First-principles data

crystal, symmetry, case, method, result
ordered PbSn₀.₅Ge₀.₅S₂, Pm, -, DFT-LDA, reciprocal of the direction-averaged inverse hole effective mass 0.612 m_0
Cu-Ni-Zn compound CuNiZn₂, P4/mmm, -, DFT (PBEsol), density ρ 8.809 g/cm3; average nearest-neighbor distance 2.529 Å; average distance from Cu to its 12 nearest neighbors 2.569 Å; average distance from Ni to its 12 nearest neighbors 2.569 Å
(110) half-Heusler niobium iron antimonide surface, -, 4.2 Å thin film, PET-OMat-S (machine-learned potential), surface energy γ 1.65 J/m²
Co-Ni-Cu compound CoNiCu, I4mm, "(100) surface plane, 3.7 Å thin film", MACE-MPA-0 (machine-learned potential), surface energy γ 2.08 J/m²